Computed values

Crystal; Symmetry; Case; Theory; Result
Nb2Ir3; Immm; -; HSE; "density of states within about 0.2 eV of the Fermi level 0.585 states/eV per atom; shear modulus (Hill average) 127.0 GPa; Young's modulus (Hill average) 333.1 GPa; Poisson's ratio (Hill average) 0.312; longitudinal speed of sound in a polycrystal 5.319 km/s; transverse speed of sound in a polycrystal 2.782 km/s"
Mo4Ru3Al; P4/mmm; constrained to the Ta4Ru3Al lattice; DFT-LDA; density of states within about 0.2 eV of the Fermi level 1.063 states/eV per atom
Ca2Cu3Si; R-3m; on the lattice of Ca2Ir3Si; r²SCAN; "density of states within about 0.2 eV of the Fermi level 0.377 states/eV per atom; Drude plasma energy (mean over directions) 4.991 eV; Drude plasma energy (in the basal plane) 4.472 eV; Drude plasma energy (along c) 5.894 eV; resistivity times mean free path, ρλ (mean over directions) 14.60 10⁻¹⁶ Ω m²; resistivity times mean free path, ρλ (in the basal plane) 16.98 10⁻¹⁶ Ω m²"
Sn5GeSi3C; Cm; pressure: 1.5 GPa; optB88-vdW; density of states within about 0.2 eV of the Fermi level 0.051 states/eV per atom